Computed values

Within PBEsol, Ti₄InC₂O (P6̄m2) is found to have a mean density of states in a window of roughly ±0.2 eV centred on EF of 0.366 states/eV per atom, a polycrystalline shear modulus in the Voigt-Reuss-Hill approximation of 126.0 GPa, an E_VRH of 305.7 GPa, a second-order elastic constant C11 of 373.4 GPa, a second-order elastic constant C12 of 88.83 GPa and a second-order elastic constant C13 of 83.34 GPa. Within LDA, Na3WO4 (I-42m) (remark: doubtful: a missing or small moment may come from starting with too little spin, or none) is found to have a mean density of states in a window of roughly ±0.2 eV centred on EF of 0.456 states/eV per atom. Within vdW-DF2, CoSn₂ (I4/mcm) (+1.6% isotropic strain within the (100) plane) is found to have a mean density of states in a window of roughly ±0.2 eV centred on EF of 0.753 states/eV per atom, an energy difference ΔE with respect to the unstrained lattice of 4.466 meV per atom and a mean in-plane stress σ∥ (positive = tensile) of 1.959 GPa. Within PBEsol, WVSi₃C₅ (P3m1) is found to have a mean density of states in a window of roughly ±0.2 eV centred on EF of 0.325 states/eV per atom. Ag₄AlSnSb₂ (P4̄m2) was studied in PBEsol, where its mean density of states in a window of roughly ±0.2 eV centred on EF equals 0.331 states/eV per atom. Within PBEsol, InHfTi₂N₄ (P2/m) is found to have a mean density of states in a window of roughly ±0.2 eV centred on EF of 0.461 states/eV per atom. CuS (P6₃mc) was studied in rSCAN, where its mean density of states in a window of roughly ±0.2 eV centred on EF equals 0.766 states/eV per atom and its mean Fermi speed equals 4.358 10⁵ m/s. Within HSE06, CrPd₂Ag (P4/mmm) (at 16 gigapascals) is found to have a mean density of states in a window of roughly ±0.2 eV centred on EF of 0.422 states/eV per atom, an electron spin polarization in an energy window around EF of 51.39 % and a maximum local spin moment of 3.750 Bohr magnetons. Ge₃S₂Te₄ (P3m1) (at 2 gigapascals) was studied in LDA, where its mean density of states in a window of roughly ±0.2 eV centred on EF equals 0.589 states/eV per atom. Within vdW-DF2, Ta4CuAgGa2 (Pm) is found to have a mean density of states in a window of roughly ±0.2 eV centred on EF of 0.498 states/eV per atom. CoNi₃ (P4/nmm) was studied in HSE06 (remark: doubtful: the cell isn't fully relaxed), where its mean density of states in a window of roughly ±0.2 eV centred on EF equals 0.492 states/eV per atom, its electron spin polarization in an energy window around EF equals -50.61 % and its maximum local spin moment equals 2.086 Bohr magnetons. In experiments on CoNi3 (Fm-3m), the ordered moment is 1.9 μB (for Co, neutron diffraction). Within GAM, Ti₃Pd₄ (I4/mmm) is found to have a mean density of states in a window of roughly ±0.2 eV centred on EF of 0.948 states/eV per atom. Within HSE06, LaPtGe₂Si (I4mm) is found to have a mean density of states in a window of roughly ±0.2 eV centred on EF of 0.213 states/eV per atom. Ta₆FeBi₂ (P6̄2m) was studied in PBEsol, where its mean density of states in a window of roughly ±0.2 eV centred on EF equals 0.672 states/eV per atom. Within HSE06, TiPt₂Al (P4/mmm) (-3% isotropic strain within the (001) plane) is found to have a mean density of states in a window of roughly ±0.2 eV centred on EF of 0.300 states/eV per atom, a mean Fermi speed of 6.967 10⁵ m/s and a mean in-plane stress σ∥ (positive = tensile) of -10.78 GPa. Within PBEsol, Y₅CoPd₄ (P4/mmm) (constrained to the Y₅CoAg₄ lattice) is found to have a mean density of states in a window of roughly ±0.2 eV centred on EF of 0.621 states/eV per atom, an electron spin polarization in an energy window around EF of 3.07 % and a maximum local spin moment of 0.952 Bohr magnetons.